Simulation summary

Within r2SCAN+U, Fe₈Sm₉Ge₁₂O₄₈ (space group P1) is found to have a formation energy of -2.46 eV per atom.
Th₅La₂NaCsSb₈ (space group P2/m) was studied in r2SCAN+rVV10, where its formation energy equals -1.09 eV per atom.
Ti3SnO (space group Pm-3m) was studied in r2SCAN+rVV10, where its formation energy equals -1.32 eV per atom.
Ge5TeSe4 (space group Pm) was studied in DFT-r2SCAN, where its formation energy equals -0.14 eV per atom.
CsScTe3 (space group Cmcm) was studied in r2SCAN+rVV10, where its formation energy equals -1.05 eV per atom.
HgGaGeI (space group Pmma) was studied in HSE06+D3, where its formation energy equals -0.07 eV per atom.
HgInAlSiAs4 (space group I-4) was studied in DFT-HSE06, where its formation energy equals -0.27 eV per atom.
Within DFT-r2SCAN, lithium vanadyl silicate (Li₂VSiO₅) (space group P4/nmm) is found to have a formation energy of -2.73 eV per atom.
Within DFT-HSE06, Ca7Cu8NiO16 (space group Pmm2) is found to have a formation energy of -1.71 eV per atom.
Within DFT-r2SCAN, Th3InN (space group Pm-3m) is found to have a formation energy of -0.84 eV per atom.
Within DFT-r2SCAN, Al₈C₃N₄ (space group R3̄m) is found to have a formation energy of -0.86 eV per atom.
Within DFT-r2SCAN, Sr4GeSi3O8(OH)8 (space group P1) is found to have a formation energy of -2.32 eV per atom.